Calculated properties

N2O on fluorinated TiO2(101) (anatase) carrying 5.2 terminal F and 5.2 bridging F per square nanometre, adsorbed without dissociation, 0.86/nm² by HSE06-D3//r2SCAN+rVV10 (remark: not checked against measurements) => adsorption energy (negative if bound) -0.22 eV
Nb(CH3)3Cl2 adsorbate on the silicon-terminated (10-12) face of NbSi2 already covered by 13.7 additional silicon atoms per square nanometer, slab cell with a surface area of 1.53 nm² by optB88-vdW//rev-vdW-DF2 (remark: the same calculation in rev-vdW-DF2 missed its lab check on clean surfaces; an adsorbed state may be short-lived; a ligand has nearly left the adsorbed molecule; the layer has a lower arrangement that the search missed) => adsorption energy (negative if bound) -0.95 eV, change in adsorption energy from the clean surface (positive if weaker) 0.61 eV
atomic Br adsorbed on Si-terminated Mo3Si(110) precovered with 11.8 Si per nm², 1.35 nm² cell by r2SCAN+rVV10//rev-vdW-DF2 (remark: the same calculation in rev-vdW-DF2 missed its lab check on clean surfaces; the surface itself rearranges) => adsorption energy (negative if bound) -3.17 eV, change in adsorption energy from the clean surface (positive if weaker) -0.20 eV
AlH3(N(CH3)3) adsorbed on Rh(111) precovered with 9.9 F per nm², 1.01 nm² cell by RPBE//rev-vdW-DF2 (remark: the same calculation in rev-vdW-DF2 missed its lab check on clean surfaces; an adsorbed state may be short-lived; it may split as it lands) => adsorption energy (negative if bound) -1.90 eV, change in adsorption energy from the clean surface (positive if weaker) 0.94 eV
Si3H8 adsorbed on Si-terminated C54-TiSi2(111) precovered with 3.9 (Cp) per nm², slab cell with a surface area of 1.82 nm² by RPBE//rev-vdW-DF2 (remark: the same calculation in rev-vdW-DF2 missed its lab check on clean surfaces; it may split as it lands; the layer has a lower arrangement that the search missed) => adsorption energy (negative if bound) 0.33 eV
OH/W2N(001) (clean surface, tetragonal β-Mo2N-type phase), adsorbed without dissociation, 0.68/nm² by RPBE (remark: the same calculation in r2SCAN+rVV10 missed its lab check; the clean slab may have lower forms; the surface is metastable, as it has a lower form; a bond of the surface opens) => adsorption energy (negative if bound) -3.73 eV
CH4 on the fluorinated (111) surface of bixbyite Y2O3 carrying 9.3 F atoms per nm², adsorbed without dissociation, 0.52/nm² by RPBE-D3//r2SCAN+rVV10 (remark: not checked against measurements; one of several forms of this termination) => adsorption energy (negative if bound) -0.15 eV
Al(N(CH3)2)3 adsorbed on Al/Sc-terminated Al3Sc(111) precovered with 2.0 Me-amd per nm², 2.03 nm² cell, Me-amd: N,N'-dimethylacetamidinate by RPBE//rev-vdW-DF2 (remark: the same calculation in rev-vdW-DF2 missed its lab check on clean surfaces) => adsorption energy (negative if bound) 1.24 eV, change in adsorption energy from the clean surface (positive if weaker) 1.56 eV
AlCl3 on Al-terminated Al3Ta(110) with 8.6 Cl atoms per nm² preadsorbed, slab cell with a surface area of 1.4 nm² by rev-vdW-DF2 (remark: this method missed its lab check on clean surfaces; the surface itself rearranges; the layer rearranges into a higher form than its reference, and a lower one may exist; an adsorbed state may be short-lived; the layer has a lower arrangement that the search missed; may include a further rebuilding of the surface) => adsorption energy (negative if bound) 0.01 eV, change in adsorption energy from the clean surface (positive if weaker) 2.32 eV
Pt(MeCp)Me3 adsorbed on Si(100)-(2×1), with one NH2 and one H on each dimer, and every NH2 on the same side of the row, adsorbed without dissociation, 0.85/nm² by ωB97M-V//r2SCAN+rVV10 (remark: not checked against measurements) => adsorption energy (negative if bound) -0.76 eV
Al(CH3)2Cl adsorbed on Al/Co-terminated CoAl(110) precovered with 3.3 PF3 per nm², 0.91 nm² cell by optB88-vdW//rev-vdW-DF2 (remark: the same calculation in rev-vdW-DF2 missed its lab check on clean surfaces; an adsorbate has partly split) => adsorption energy (negative if bound) -1.26 eV
SiMe3(NMe2) adsorbed on bare Nb(110), coverage 0.81 per nm², intact by rev-vdW-DF2 (remark: the same calculation in r2SCAN+rVV10 missed its lab check) => adsorption energy (negative if bound) -0.93 eV
HI adsorbed on the Mo(110) surface with 2.3 preadsorbed acetylacetonate ligands per nm², 1.75 nm² cell, acac: acetylacetonate by r2SCAN+rVV10//rev-vdW-DF2 (remark: the same calculation in rev-vdW-DF2 missed its lab check on clean surfaces; the layer has a lower arrangement that the search missed) => adsorption energy (negative if bound) -0.52 eV
Ru(Me-amd)2(CO)2 adsorbed on Ru(10-15) precovered with 10.6 B per nm², 1.69 nm² cell, Me-amd: N,N'-dimethylacetamidinate by RPBE//rev-vdW-DF2 (remark: the same calculation in rev-vdW-DF2 missed its lab check on clean surfaces; the surface itself rearranges; a bond is so stretched that an adsorbate may be little more than its pieces; the search may have missed a lower arrangement of the layer) => adsorption energy (negative if bound) -0.77 eV
CH3CH(CH3)O-precovered (3.6 nm⁻²), Al-terminated Al3Ti(110) with adsorbed Al(CH3)3, slab cell with a surface area of 1.4 nm² by optB88-vdW//rev-vdW-DF2 (remark: the same calculation in rev-vdW-DF2 missed its lab check on clean surfaces; an adsorbed state may be short-lived) => adsorption energy (negative if bound) -0.55 eV
MeOH adsorbed on hydroxylated monoclinic ZrO2(001), with 7.5 bridging OH per nm², adsorbed without dissociation, 0.93/nm² by HSE06-D3//r2SCAN+rVV10 (remark: not checked against measurements) => adsorption energy (negative if bound) -0.98 eV
adsorbed WOF4 on the Si-terminated tetragonal-phase WSi2(112) slab with a preadsorbed N(CH3)2 coverage of 3.2 nm⁻², slab cell with a surface area of 1.24 nm² by RPBE//rev-vdW-DF2 (remark: the same calculation in rev-vdW-DF2 missed its lab check on clean surfaces) => adsorption energy (negative if bound) 0.22 eV, change in adsorption energy from the clean surface (positive if weaker) 0.23 eV
O3* on Ir(211) with C5H5 preadsorbed at 1.6 nm⁻², slab cell with a surface area of 1.82 nm² by r2SCAN+rVV10//rev-vdW-DF2 (remark: the same calculation in rev-vdW-DF2 missed its lab check on clean surfaces; includes a transfer of charge that depends on the cell, and is probably overstated; an adsorbed state may be short-lived; only a state on top of the layer, and a chemisorbed one may have been missed; it may split as it lands) => adsorption energy (negative if bound) -0.82 eV
pyridine adsorbed on GaAs(100)-(2×2), ending in As dimers with one H each, adsorbed without dissociation, 0.78/nm² by RPBE-D3//r2SCAN+rVV10 (remark: not checked against measurements) => adsorption energy (negative if bound) -0.44 eV
Hf(NMe2)4 adsorbed on AlN(0001), with three F for every four top Al atoms, adsorbed without dissociation, 1.00/nm² by RPBE-D3//r2SCAN+rVV10 (remark: not checked against measurements; partly dissociated, with a bond stretched by over 18%; the slab has an unscreened polarization field; a bond of the surface opens) => adsorption energy (negative if bound) -4.35 eV
acetylacetone (enol) adsorbed on bare WC(0001), ending in W, adsorbed without dissociation, 1.14/nm² by r2SCAN+rVV10 (remark: this method missed its lab check) => adsorption energy (negative if bound) -2.91 eV
SiF4 adsorbed on Ru/Si-terminated CsCl-type RuSi(110) precovered with 3.1 Cl per nm², 0.97 nm² cell by RPBE//rev-vdW-DF2 (remark: the same calculation in rev-vdW-DF2 missed its lab check on clean surfaces) => adsorption energy (negative if bound) 0.11 eV, change in adsorption energy from the clean surface (positive if weaker) 0.01 eV
Ta(NMe2)5 adsorbed on bare Al(111), adsorbed without dissociation, 0.91/nm² by r2SCAN+rVV10 (remark: this method missed its lab check) => adsorption energy (negative if bound) -0.83 eV
AlMe2(OiPr) adsorbed on amorphous Al2O3 with 7.2 F per nm², coverage 0.90 per nm², intact by HSE06-D3//r2SCAN+rVV10 (remark: not checked against measurements; one small patch, and a learned potential made the glass; counts from the monomer, though the vapour can be largely dimers; the surface is metastable, as it has a lower form; a bond of the surface opens) => adsorption energy (negative if bound) -2.81 eV
CH3 on Si-terminated tetragonal MoSi2(112) with 6.5 preadsorbed Br atoms per nm², slab cell with a surface area of 1.24 nm² by RPBE//rev-vdW-DF2 (remark: the same calculation in rev-vdW-DF2 missed its lab check on clean surfaces; the surface itself rearranges; the layer rearranges into a higher form than its reference, and a lower one may exist; the layer has a lower arrangement that the search missed) => adsorption energy (negative if bound) -1.78 eV, change in adsorption energy from the clean surface (positive if weaker) 0.70 eV
PH3/α-cristobalite SiO2(101) with 4.9 Cl nm⁻², adsorbed without dissociation, 0.61/nm² by RPBE-D3//r2SCAN+rVV10 (remark: not checked against measurements) => adsorption energy (negative if bound) -0.18 eV
Si2Cl6 adsorbed on Si-terminated TaSi2(10-12) precovered with 15.7 F per nm², 1.53 nm² cell by optB88-vdW//rev-vdW-DF2 (remark: the same calculation in rev-vdW-DF2 missed its lab check on clean surfaces; the surface itself rearranges; the layer rearranges into a lower form than its reference; the layer has a lower arrangement that the search missed; the search may have missed a lower arrangement of the layer; may include a further rebuilding of the surface) => adsorption energy (negative if bound) -0.62 eV, change in adsorption energy from the clean surface (positive if weaker) 0.05 eV
ZrCp(NMe2)3 adsorbed on bare wurtzite ZnO(10-10), adsorbed without dissociation, 0.54/nm² by r2SCAN+rVV10 (remark: not checked against measurements; partly dissociated, with a bond stretched by over 18%) => adsorption energy (negative if bound) -3.18 eV
AlH3(N(CH3)3) adsorbed on Al/Ir-terminated IrAl(110) precovered with 15.6 Ir per nm², slab cell with a surface area of 1.02 nm² by r2SCAN+rVV10//rev-vdW-DF2 (remark: the same calculation in rev-vdW-DF2 missed its lab check on clean surfaces; a bond is so stretched that an adsorbate may be little more than its pieces; an adsorbed state may be short-lived; it may split as it lands) => adsorption energy (negative if bound) -4.73 eV
AlH(CH3)2 on chlorine-covered, Al-terminated θ-CuAl2(001) (Cl coverage 9.6 nm⁻²), slab cell with a surface area of 1.46 nm² by r2SCAN+rVV10//rev-vdW-DF2 (remark: the same calculation in rev-vdW-DF2 missed its lab check on clean surfaces; the surface itself rearranges; the layer rearranges into a higher form than its reference, and a lower one may exist; the layer has a lower arrangement that the search missed; may include a further rebuilding of the surface) => adsorption energy (negative if bound) -1.36 eV
Co(Me-amd)2 adsorbed on Co/Si-terminated CoSi(100) precovered with 20.5 Co per nm², 1.56 nm² cell, Me-amd: N,N'-dimethylacetamidinate by rev-vdW-DF2 (remark: this method missed its lab check on clean surfaces) => adsorption energy (negative if bound) -5.41 eV, change in adsorption energy from the clean surface (positive if weaker) -0.55 eV
SiMe4 adsorbed on hydroxylated monoclinic HfO2(001), with 7.6 bridging OH per nm², adsorbed without dissociation, 0.95/nm² by r2SCAN+rVV10 (remark: not checked against measurements) => adsorption energy (negative if bound) -0.53 eV